Computed values

Within r2SCAN+rVV10, an inhibitor layer of CF3COOH (bound by CF3COOH + OH* → C2O2F3* + H2O) on methylated amorphous SiO₂ as a model for SiOCH, with 2.8 Si–CH₃ nm⁻² and 1.4 OH nm⁻² (1.45 nm² of surface per supercell) (remark: this method missed its lab check on layers' densities and losses; another form might fill its gaps; one patch of a glass that a learned potential made; the slab may have a lower form; this layer may not form) is found to have a reaction energy per added molecule (from 0 to 0.7 per nm²) of -0.03 eV and a reaction energy per added molecule (from 0.7 to 1.4 per nm²) of 0.85 eV. Within optB88-vdW on rev-vdW-DF2 geometries, an ordered monolayer of the amine C4H11N (R-NH2 → RNH2*, R = butyl) on pristine Cu(100) (remark: not checked against measurements; a small difference, which magnifies errors; at one density or more, not every molecule is bonded to the surface) is found to have a reaction energy per added molecule (on going from 3.94 to 4.51 per nm², negative if favourable) of -1.0 eV and a reaction energy per added molecule (on going from 4.51 to 5.26 per nm², negative if favourable) of -0.3 eV. An inhibitor layer of benzenethiol (bound by PhSH → C6H5* + S* + ½ H2) on bare W(110) surface (1.48 nm² of surface per supercell) was studied in RPBE//r2SCAN+rVV10 (remark: r2SCAN+rVV10 missed its lab check on layers' densities and losses; the first product reacted further; this form may be reached only by further steps), where its reaction energy per added molecule (from 0 to 0.7 per nm²) equals -3.53 eV, its reaction energy per added molecule (from 0.7 to 1.3 per nm²) equals -3.54 eV, its reaction energy per added molecule (from 1.3 to 2 per nm²) equals -2.17 eV and its reaction energy per added molecule (from 2 to 2.7 per nm²) equals -0.89 eV. An inhibitor layer of (dimethylamino)trimethylsilane (bound by SiMe3(NMe2) + F* → C2H6N* + SiC3H9F) on amorphous HfO₂ slab terminated by 6.7 F per nm² (1.19 nm² of surface per supercell) was studied in ωB97M-V//r2SCAN+rVV10 (remark: r2SCAN+rVV10 missed its lab check on layers' densities and losses; one patch of a glass that a learned potential made; the slab has a lower form; this layer may not form), where its reaction energy per added molecule (from 0 to 0.8 per nm²) equals -0.39 eV and its reaction energy per added molecule (from 0.8 to 1.7 per nm²) equals -0.14 eV. Within ωB97M-V//r2SCAN+rVV10, an inhibitor layer of butylphosphonic acid (bound by BuPO3H2 + OH* → PC4H10O3* + H2O) on amorphous Al₂O₃ with 7.2 OH per 100 Å² of surface (1.11 nm² of surface per supercell) (remark: r2SCAN+rVV10 missed its lab check on layers' densities and losses; one patch of a glass that a learned potential made; the slab has a lower form) is found to have a reaction energy per added molecule (from 5.4 to 6.3 per nm²) of 3.70 eV. Within RPBE//r2SCAN+rVV10, an inhibitor layer of butanoic acid (bound by nPrCOOH → C4H7O2* + ½ H2) on bare Ru(0001) surface (1.57 nm² of surface per supercell) (remark: r2SCAN+rVV10 missed its lab check on layers' densities and losses) is found to have a reaction energy per added molecule (from 4.4 to 5.1 per nm²) of 0.55 eV, a reaction energy per added molecule (from 5.1 to 5.7 per nm²) of 0.59 eV, a reaction energy per added molecule (from 5.7 to 6.3 per nm²) of 2.85 eV and a reaction energy per added molecule (from 6.3 to 7 per nm²) of 3.26 eV.